DFT results

GW (G₀W₀@HSE06) run on Hg₂GeSiAs₄ (I4̄, #82) finished: calculated bandgap = 0.11 eV
r²SCAN run on CaCuF6 (P-1) finished: rigidity modulus = 16.4 GPa, elastic modulus = 43.5 GPa, Poisson ratio = 0.33, density = 3.59 g cm⁻³, B = 35.5 GPa, AU = 12
r²SCAN run on BaIn11Sn (C2/m) finished: average Bader charge of Ba = 1.28 e, average Bader charge of In = -0.08 e, average Bader charge of Sn = -0.34 e
r2SCAN+rVV10 run on C₅H₁₂MgN₂O₉ (P1̄, #2) finished: mean atomic volume = 8.6 Å^3/atom
r²SCAN run on Sr₂Mg₂Al₁₅ (R3̄m, #166) finished: intraband plasma frequency = 4.94 eV, Fermi-surface rms average of vF = 6.80 ×10⁵ m/s, ρλ = 14.9 ×10⁻¹⁶ Ω m², ωp,min = 4.68 eV, max. plasma freq. = 5.42 eV, ρλ product along the best axis = 12.9 ×10⁻¹⁶ Ω m²
r²SCAN run on ScRh₄ZnIn₂ (P4/mmm, #123) finished: closest Rh–In contact distance = 2.70 Å, closest Rh–Zn contact distance = 2.70 Å, closest Sc–Rh contact distance = 2.76 Å
r²SCAN run on Zr₃NiBi (P2₁/m, #11) finished: Bi 6p orbital occupancy per atom = 3.7, bismuth 6p band centre (filled states only, Fermi level at zero) = -3.44 eV
r2SCAN+rVV10 run on C₁₄H₁₈N₄ (Pc, #7) finished: electron DOS effective mass = 4.5 m0, Nc at 300 K = 2.4e+20 cm⁻³, gap to the next-higher conduction band = 0.06 eV, effective hole mass = 11 m0, mdh* = 7.2 m0, effective density of states at the valence band edge at 300 K = 4.8e+20 cm⁻³
r2SCAN+rVV10 run on Rb5OIBr2 (Immm) finished: Rb 4p orbital occupancy per atom = 6.0, centre of gravity of the occupied Rb 4p states with respect to the top of the valence band = -11.95 eV, O 2p orbital occupancy per atom = 5.4, centre of gravity of the occupied O 2p states with respect to the top of the valence band = -0.66 eV, I 5p orbital occupancy per atom = 5.7, centre of gravity of the occupied I 5p states with respect to the top of the valence band = -3.71 eV
r²SCAN run on KBeTiS₃ (Cmcm, #63) finished: magnetization M = 0.17 μB per atom
r²SCAN run on Ru2In2Ga (P4/mbm) finished: mean atomic volume = 17.4 Å^3/atom
r2SCAN+U+rVV10 run on Rb3CaMn2Br9 (P-3m1) finished: Rb 4p orbital occupancy per atom = 6.0, centre of gravity of the occupied Rb 4p states with respect to the top of the valence band = -9.48 eV, Mn 3d orbital occupancy per atom = 5.2, centre of gravity of the occupied Mn 3d states with respect to the top of the valence band = -2.89 eV, Br 4p orbital occupancy per atom = 5.7, centre of gravity of the occupied Br 4p states with respect to the top of the valence band = -1.40 eV
r2SCAN+rVV10 run on K2Bi2PaS6 (C2/m) finished: Pa magnetic moment = 0.92 μ_B
r2SCAN shifted to the HSE06 gap run on La3CmO4Cl4 (Pmm2) finished: direct absorption onset at α = 1 μm⁻¹ = 5.94 eV, calculated excess of the optical onset over the energy gap = 0.34 eV, direct absorption onset at α = 10 μm⁻¹ = 6.60 eV, direct contribution to the absorption coefficient at 589 nm = 0.00 per μm, theoretical maximum power conversion efficiency of a 0.5 μm thick solar cell from direct absorption = 0.0 %
r2SCAN+rVV10 run on AlGeTe3 (P-31m) finished: electron effective mass m* = 0.39 m0
r²SCAN run on Ba3Zn2Si2 (C2/m) finished: C11 = 35.9 GPa, C12 = 22.0 GPa, C13 = 23.9 GPa, C22 = 46.7 GPa, C23 = 18.3 GPa, C33 = 55.6 GPa
r²SCAN run on Ir₃Ge₄ (C2/m, #12) finished: C11 = 221 GPa, C12 = 113 GPa, C13 = 80.0 GPa, C22 = 173 GPa, C23 = 152 GPa, C33 = 242 GPa
r2SCAN+rVV10 run on Na₂YInBr₆ (R3, #146) finished: avg. Bader vol. (Na) = 9.6 Å3, avg. Bader vol. (Y) = 14.9 Å3, avg. Bader vol. (In) = 31.8 Å3, avg. Bader vol. (Br) = 41.9 Å3
r²SCAN run on La2C2S (C2/c) finished: La-5d N(EF) per eV per La atom = 0.37, La-4f N(EF) per eV per La atom = 0.095, C-2p N(EF) per eV per C atom = 0.23, S-3p N(EF) per eV per S atom = 0.058
r2SCAN+U run on Ga₂V₄O₉ (C2/c, #15) finished: principal EFG component Vzz at the Ga site = 2.32 ×10²¹ V/m², η of the EFG at Ga = 0.48, magnitude of CQ(Ga) = 9.57 MHz, maximum gallium nuclear quadrupole resonance (NQR) frequency = 4.97 MHz
r²SCAN run on Mn₂FeSi (Pmmm, #47) finished: avg. Im ε_inter for λ from 800 to 2500 nm = 41
r²SCAN run on perovskite calcium hafnate finished: Hf 5d orbital occupancy per atom = 1.8, centre of gravity of the occupied Hf 5d states with respect to the top of the valence band = -2.71 eV, O 2p orbital occupancy per atom = 5.1, centre of gravity of the occupied O 2p states with respect to the top of the valence band = -1.64 eV
r²SCAN run on Sc₄BiSb₂ (I4̄2d, #122) finished: D(EF) with spin-orbit interaction = 0.35 per eV per atom
r²SCAN run on BaZn₂Si₂O₇ (Cmcm, #63) finished: ratio of bulk to shear moduli (K/G) = 3.25, longitudinal wave speed cL = 5.64 km s⁻¹, sound velocity vT (shear mode) = 2.63 km s⁻¹, average sound speed v_avg = 2.96 km s⁻¹, Debye temperature TD = 366 K, glass limit of κ_lat = 1.0 W/(m·K)
r2SCAN+rVV10 run on C₆H₉ClINO (P2₁/c, #14) finished: principal EFG component Vzz at the O site = -14.0 ×10²¹ V/m², η of the EFG at O = 0.76, magnitude of CQ(O) = 8.68 MHz, maximum oxygen nuclear quadrupole resonance (NQR) frequency = 2.39 MHz, principal EFG component Vzz at the N site = 2.81 ×10²¹ V/m², η of the EFG at N = 0.64
r²SCAN run on SrPdZnSb2 (P4/nmm) finished: Pd 4d orbital occupancy per atom = 9.5, palladium 4d band centre (filled states only, Fermi level at zero) = -3.42 eV, Zn 3d orbital occupancy per atom = 10, zinc 3d band centre (filled states only, Fermi level at zero) = -7.98 eV, Sb 5s orbital occupancy per atom = 1.7, antimony 5s band centre (filled states only, Fermi level at zero) = -9.90 eV
r²SCAN run on Pd4Pt2Bi (C2/m) finished: Pd 4d orbital occupancy per atom = 9.3, palladium 4d band centre (filled states only, Fermi level at zero) = -2.70 eV, Pt 5d orbital occupancy per atom = 9.0, platinum 5d band centre (filled states only, Fermi level at zero) = -2.90 eV, Bi 6s orbital occupancy per atom = 1.7, bismuth 6s band centre (filled states only, Fermi level at zero) = -11.61 eV
r2SCAN+rVV10 run on Ga2Te2BrCl (Cm) finished: principal EFG component Vzz at the Br site = 41.3 ×10²¹ V/m², η of the EFG at Br = 0.04, magnitude of CQ(Br) = 308 MHz, maximum bromine nuclear quadrupole resonance (NQR) frequency = 154 MHz, principal EFG component Vzz at the Cl site = 18.6 ×10²¹ V/m², η of the EFG at Cl = 0.00
r2SCAN+U run on Na₃GaCr₂O₆ (C2/m, #12) finished: ΔEf = -2.22 eV/atom
r²SCAN run on Na₃Ca₂OsO₆ (C2/m, #12) finished: electron effective mass me* at 5° from a = 6.4 m0, electron effective mass along the b axis = 13 m0, electron effective mass in a direction tilted 5 degrees from the perpendicular to the ab plane = 22 m0
r²SCAN run on La₂Mg₆Si₃ (P6̄2m, #189) (remark: metallic, and in good metals electrons carry most of the heat) finished: ratio of bulk to shear moduli (K/G) = 1.31, longitudinal wave speed cL = 5.91 km s⁻¹, sound velocity vT (shear mode) = 3.64 km s⁻¹, average sound speed v_avg = 4.01 km s⁻¹, Debye temperature TD = 419 K, glass limit of κ_lat = 0.90 W/(m·K)
r2SCAN+rVV10 run on C₆H₁₆Cu₂F₄N₂O₆P₂ (P2₁/c, #14) finished: avg. Bader vol. (N) = 12.0 Å3, avg. Bader vol. (H) = 5.4 Å3, avg. Bader vol. (Cu) = 9.9 Å3, avg. Bader vol. (C) = 7.8 Å3, avg. Bader vol. (P) = 2.8 Å3, avg. Bader vol. (O) = 14.9 Å3